{"formula": "RbIn2As2", "sg": "P63/mmc", "case": "(11-23) surface", "xc": "r2SCAN+rVV10", "vacuum work function [eV]": 3.71}